Calculations on MgTi4Se8 (space group C2/m) with r2SCAN meta-GGA yield a bulk modulus B of 45 GPa.
With r2SCAN meta-GGA, we obtain for Na2SrMg(PO4)2 (space group C2/c) an energy above the convex hull of 0.0 meV/atom, a cohesive energy per atom of 5.32 eV/atom and a theoretical density of 3.57 g cm⁻³.
Calculations on 119Sn Mössbauer spectroscopy of RaSn(BO₃)₂ (space group R3̄, No. 148) with r2SCAN meta-GGA yield an isomer shift at Sn nuclei (CaSnO₃ or SnO₂ standard) of -0.13 mm/s, a Sn Mössbauer ΔEQ of -0.13 mm/s, an EFG Vzz (Sn) of 1.51 ×10²¹ V/m² and an EFG asymmetry (Sn) of 0.00.
With r2SCAN meta-GGA, we obtain for Pd₁₄PtAg (space group Amm2, No. 38) a m(Pt) of 0.44 μ_B.
With r2SCAN meta-GGA, we obtain for Sc₆MoSb₂ (space group P6̄2m, No. 189) an interband imaginary permittivity ε″ at 3 eV of 15 and an interband imaginary permittivity ε″ at 5 eV of 7.2.
With r2SCAN meta-GGA, we obtain for LaNiPdGe₂ (space group P4/nmm, No. 129) a Pd 4d PDOS per atom integrated over occupied states of 9.2, an occupied Pd 4d band center relative to the Fermi level of -3.39 eV, a Ge 4s PDOS per atom integrated over occupied states of 1.4, an occupied Ge 4s band center relative to the Fermi level of -8.81 eV, a Ge 4p PDOS per atom integrated over occupied states of 2.9 and an occupied Ge 4p band center relative to the Fermi level of -3.11 eV.
With r2SCAN meta-GGA, we obtain for Mg₂PdPt (space group Cmmm, No. 65) a modulus of rigidity (G) of 55.4 GPa, a modulus of elasticity of 144 GPa, a Poisson ratio of 0.30, a theoretical density of 9.36 g cm⁻³, a bulk modulus of elasticity of 121 GPa and a universal anisotropy index A^U of 1.2.
Calculations on Rb₂CaCd₂S₄ (space group C2/m, No. 12) with r2SCAN+rVV10 yield a m*_DOS (electrons) of 0.30 mₑ, a Nc at 300 K of 4.2e+18 cm⁻³, an energy separation to the next conduction band of 1.18 eV, an effective mass of holes of 1.1 mₑ, a hole DOS effective mass of 2.3 mₑ and a hole effective density of states (Nv) at 300 K of 8.9e+19 cm⁻³.
With r2SCAN meta-GGA, we obtain for ScZrIr₆ (space group P4/mmm, No. 123) a DOS(EF) of 1.00 per eV per atom.
With r2SCAN+rVV10, we obtain for As₃Se₄ (space group C2/m, No. 12) an orbital-resolved DOS at EF for As 4s (eV⁻¹ per As atom) of 0.010, an orbital-resolved DOS at EF for As 4p (eV⁻¹ per As atom) of 0.33 and an orbital-resolved DOS at EF for Se 4p (eV⁻¹ per Se atom) of 0.12.
Calculations on V3Si2 (space group P4/mbm) with r2SCAN meta-GGA yield a Curie point of 325 K, a magnetic transition temperature from mean-field theory (MFT) of 395 K, a Curie–Weiss θ of 395 K and a magnon bandwidth of 489 meV.
Calculations on BaHgNiF₆ (space group P3̄1c, No. 163) with r2SCAN+U shifted to the HSE06 gap yield a refractive index perpendicular to the c axis at 589 nm of 1.58 and a refractive index for 589 nm light polarised parallel to the c-axis of 1.54.
With r2SCAN meta-GGA, we obtain for CaRhAl (space group Pbcm) an interband imaginary permittivity ε″ at 3 eV of 9.0 and an interband imaginary permittivity ε″ at 5 eV of 4.5.
Calculations on Pb₃I₄Br₂ (space group R3̄m, No. 166) with r2SCAN shifted to the HSE06 gap + SOC yield a long-wavelength refractive index of 2.47, an electronic contribution to the dielectric constant of 6.12, a refractive index n (λ = 589 nm) of 2.78, a long-wavelength refractive-index anisotropy of 0.096, an optical anisotropy Δn (589 nm) of 0.192 and a lowest photon energy with direct absorption coefficient α_dir ≥ 1 μm⁻¹ of 2.38 eV.
Calculations on Y₃Cu₇Al₂ (space group R3̄m, No. 166) with r2SCAN meta-GGA yield a nearest-neighbour Cu–Al distance of 2.50 Å, a shortest Cu–Cu distance of 2.57 Å, a nearest-neighbour Y–Cu distance of 2.99 Å and a nearest-neighbour Y–Al distance of 3.02 Å.
With r2SCAN+rVV10, we obtain for DyPaPo₄ (space group Imm2, No. 44) an orbital-resolved DOS at EF for Dy 5d (eV⁻¹ per Dy atom) of 0.12, an orbital-resolved DOS at EF for Pa 6d (eV⁻¹ per Pa atom) of 0.10, an orbital-resolved DOS at EF for Pa 5f (eV⁻¹ per Pa atom) of 0.65 and an orbital-resolved DOS at EF for Po 6p (eV⁻¹ per Po atom) of 0.090.
With r2SCAN meta-GGA, we obtain for Hf₆IrGa₂ (space group P6̄2m, No. 189) a DOS(EF) of 0.97 per eV per atom.
Calculations on C₁₂H₁₂BiBr₃N₂ (space group P1̄, No. 2) with r2SCAN+rVV10 shifted to the HSE06 gap yield a lowest photon energy with direct absorption coefficient α_dir ≥ 1 μm⁻¹ of 4.08 eV, a calculated absorption onset relative to the band gap of 0.13 eV, a lowest photon energy with direct absorption coefficient α_dir ≥ 10 μm⁻¹ of 4.65 eV, an α_direct at λ = 589 nm of 0.00 per μm and an ideal solar conversion efficiency of a 0.5 micron thick PV cell without phonon-assisted absorption of 0.0 %.
Calculations on AgAuSbTe₃ (space group P2₁/m, No. 11) with r2SCAN+rVV10 yield a maximum ρλ over the transport axes of 31.5 ×10⁻¹⁶ Ω m².
With r2SCAN meta-GGA, we obtain for Sc₂Ga (space group P6₃/mmc, No. 194) a mean net atomic charge of Sc from Bader analysis of 1.24 e and a mean net atomic charge of Ga from Bader analysis of -2.47 e.
With r2SCAN+rVV10, we obtain for CsBiCuBr6 (space group P1) an energy above the convex hull of 53 meV/atom, a cohesive energy per atom of 2.76 eV/atom, a theoretical density of 4.90 g cm⁻³ and a formation enthalpy with spin-orbit coupling of -0.907 eV/atom.
With r2SCAN meta-GGA, we obtain for La₅Sn₂As (space group I4/mcm, No. 140) a slope of ln(magnetic moment) vs. ln(volume) of 3.23 and a bulk modulus of elasticity of 42.5 GPa.
With r2SCAN meta-GGA, we obtain for Fe₂Pd₃Au (space group P4/mmm, No. 123) a modulus of rigidity (G) of 48.7 GPa, a modulus of elasticity of 133 GPa, a Poisson ratio of 0.37, a theoretical density of 11.9 g cm⁻³, a bulk modulus of elasticity of 172 GPa and a universal anisotropy index A^U of 0.73.
Calculations on MgNiFeO(PO₄)₂ (space group Pnma, No. 62) with r2SCAN+U yield an O 2p PDOS per atom integrated over occupied states of 5.1 and a centre of gravity of the occupied O 2p states with respect to the top of the valence band of -3.31 eV.